DFT results

Task: estimate the r²SCAN result for LiPt2Zn [P4/mmm, #123].
Answer: r2SCAN square-wire resistivity ρ (w = 8 nm, T = 300 K) 18.0 micro-ohm cm

Q: What does r²SCAN give for RbPd2As2 [C2/m, #12]?
A: The r2SCAN square-wire resistivity ρ (w = 8 nm, T = 300 K) is 35.8 micro-ohm cm.

Task: estimate the r²SCAN result for CaPd2Si2 [I4/mmm, #139].
Answer: r2SCAN square-wire resistivity ρ (w = 8 nm, T = 300 K) 25.8 micro-ohm cm

Task: estimate the r²SCAN result for FeSi-type PdAl.
Answer: r2SCAN square-wire resistivity ρ (w = 8 nm, T = 300 K) 38.4 micro-ohm cm

Q: What does r²SCAN give for ScNiSn [Pnma, #62]?
A: The r2SCAN square-wire resistivity ρ (w = 8 nm, T = 300 K) is 37.3 micro-ohm cm.

Task: estimate the r²SCAN result for ThS [P63/mmc].
Answer: r2SCAN square-wire resistivity ρ (w = 8 nm, T = 300 K) 25.3 micro-ohm cm

Task: estimate the r²SCAN result for L12 LaTl3 [Pm-3m, #221].
Answer: r2SCAN square-wire resistivity ρ (w = 8 nm, T = 300 K) 38.8 micro-ohm cm

Task: estimate the r²SCAN result for HfTi2Ru3 [P4/mmm, #123].
Answer: r2SCAN square-wire resistivity ρ (w = 8 nm, T = 300 K) 28.8 micro-ohm cm

Task: estimate the r²SCAN result for RuOsSi2 [Fm-3m, #225].
Answer: r2SCAN square-wire resistivity ρ (w = 8 nm, T = 300 K) 19.4 micro-ohm cm

Task: estimate the r²SCAN result for RhZn [Pm-3m, #221].
Answer: r2SCAN square-wire resistivity ρ (w = 8 nm, T = 300 K) 15.2 micro-ohm cm

Task: estimate the r²SCAN result for Ba2PtRhN2 [Pmmm].
Answer: r2SCAN square-wire resistivity ρ (w = 8 nm, T = 300 K) 5.8 micro-ohm cm

Q: What does r²SCAN give for CeIr [Cmcm, #63]?
A: The r2SCAN square-wire resistivity ρ (w = 8 nm, T = 300 K) is 24.7 micro-ohm cm.

Task: estimate the r²SCAN result for Ca4PdCd3 [Im-3m].
Answer: r2SCAN square-wire resistivity ρ (w = 8 nm, T = 300 K) 22.8 micro-ohm cm

Task: estimate the r²SCAN result for Li2PtH2 [Immm, #71].
Answer: r2SCAN square-wire resistivity ρ (w = 8 nm, T = 300 K) 9.9 micro-ohm cm

Q: What does r²SCAN give for L12 YAl3 [Pm-3m, #221]?
A: The r2SCAN square-wire resistivity ρ (w = 8 nm, T = 300 K) is 29.5 micro-ohm cm.

Q: What does r²SCAN give for Rh3BeH [P4/mmm, #123]?
A: The r2SCAN square-wire resistivity ρ (w = 8 nm, T = 300 K) is 21.7 micro-ohm cm.